Simulation summary

downeyite (selenious anhydride) (applied [110]–[001] shear of +1.5%) was studied in rVV10, where its elastic strain energy equals 0.028 meV/atom and its shear stress component equals 0.043 GPa.
Within GAM, orthorhombic B$_{2}$NP (Pmc2$_{1}$, orthorhombic) (-2.4% (100) biaxial strain) is found to have an elastic strain energy of 20.70 meV/atom and an average in-plane stress (tensile positive) of -16.06 GPa.
Within PET-MAD-S 1.6 (machine-learned potential), tetragonal platinous sulfide (PtS) (P4$_{2}$/m, tetragonal) (-1.5% [110] uniaxial strain) is found to have an elastic strain energy of 1.752 meV/atom and a uniaxial stress σ (positive in tension) of -2.117 GPa.
Within PET-OMat-S (machine-learned potential), monoclinic HfMoSn$_{2}$S$_{8}$ (C2/m, monoclinic) (+0.75% (010) biaxial strain) is found to have an elastic strain energy of 0.720 meV/atom and an average in-plane stress (tensile positive) of 0.611 GPa.
Within PET-OMat-S (machine-learned potential), tetragonal CsRb$_{2}$KH$_{4}$ (P4/mmm, tetragonal) (-3% (001) biaxial strain) is found to have an elastic strain energy of 4.781 meV/atom and an average in-plane stress (tensile positive) of -0.972 GPa.
Within PET-OMAD-S (machine-learned potential), rhombohedral Cs$_{3}$Rb$_{2}$CuSb$_{2}$ (R-3m, rhombohedral) (applied [0001]–[11-20] shear of +4.5%) is found to have an elastic strain energy of 1.828 meV/atom and a shear stress component of 0.335 GPa.
ZnIn2SnO6 (R3) (+1.2% uniaxial strain along [0001]) was studied in MACE-MPA-0 (machine-learned potential), where its elastic strain energy equals 0.841 meV/atom and its uniaxial stress σ (positive in tension) equals 1.792 GPa.
Within MS0, triclinic Ba$_{2}$Te$_{2}$SeS (P1, triclinic) (+2.4% (001) biaxial strain) is found to have an elastic strain energy of 6.805 meV/atom and an average in-plane stress (tensile positive) of 1.156 GPa.
tetragonal ordered CaS$_{0.5}$Se$_{0.5}$ (P4/mmm, tetragonal) (+1.5% (001) biaxial strain) was studied in PET-OMat-S+D3(BJ) (machine-learned potential), where its elastic strain energy equals 4.489 meV/atom and its average in-plane stress (tensile positive) equals 1.945 GPa.
cubic dimagnesium silicide (Mg$_{2}$Si) (Fm-3m, cubic) ((110) biaxial strain, ε$_{∥}$ = +3%, ε$_{⊥}$ = 0) was studied in PET-OMAD-S (machine-learned potential), where its elastic strain energy equals 14.95 meV/atom and its average in-plane stress (tensile positive) equals 3.530 GPa.
Within r2SCAN, rhombohedral InAl$_{3}$PSb$_{3}$ (R3m, rhombohedral) (-2% [11-20] uniaxial strain) is found to have an elastic strain energy of 3.194 meV/atom and a uniaxial stress σ (positive in tension) of -1.813 GPa.
Within r2SCAN, Ba4RhAsBrCl (P2/m) (+2% uniaxial strain along [010]) is found to have an elastic strain energy of 1.781 meV/atom and a uniaxial stress σ (positive in tension) of 0.796 GPa.